Simulation summary

Formula & Symmetry & Case & Method & Average volume per atom [A^3/atom] \\
\hline
Hg$_{4}$Cr$_{2}$As$_{3}$I$_{3}$ & Pm, no. 6 & +0.75% biaxial strain parallel to (100) & PBEsol & 30 \\
Na$_{3}$Cl$_{2}$Br & P$\bar{6}$m2, no. 187 & -3% biaxial strain parallel to (0001) & SevenNet-0 (machine-learned potential) & 24 \\
NbP & I4$_{1}$md, no. 109 & +1% biaxial strain parallel to (001) & PBEsol & 16 \\
WTiO4 & P21/c & - & PBE & 11 \\